Calculated properties

nickel monoaluminide in Pm-3m, vacancy-mediated Ca diffusion, initial configuration Ca on Ni site plus V(Ni), ground-state pair has Ca shifted to the Al site / optB86b-vdW on r2SCAN geometries (remark: not checked against measurements; may not be converged with the cell's size; the host rearranges differently round the pair and the lone vacancy) / solute-vacancy binding energy (positive if they attract): 0.16 eV
α-gallium(III) nitride, complex of a Fe-on-Ga substitution and a Ga-site vacancy, overall spin moment 5 μB when the defect charge is -1, 6 μB when it is -2 / r2SCAN + one-dimensional multiphonon theory with HSE06 coupling (remark: may be a broken-symmetry spin state; the spin is unsure; a lower electronic state was found; the carrier's state changes on the way, so the curve is extrapolated; such values missed their lab check badly, and real capture can be far faster) / direct multiphonon capture cross-section at 300 K (electron capture at charge -1): 4.3e-19 cm²